DFT results

Crystal	Space group	Functional	Remark	Mixing enthalpy with respect to Immm PtAg$_2$H$_2$ and Immm PtLi$_2$H$_2$ [meV/atom]
monoclinic Ag$_3$LiPt$_2$H$_4$	C2	SCAN	doubtful: it includes the strain energy of another functional's geometry	11.57
Pt2Li3AgH4	C2	PET-OMat-S (machine-learned potential)	doubtful: the cell and its end members may not have kept one structure	1.243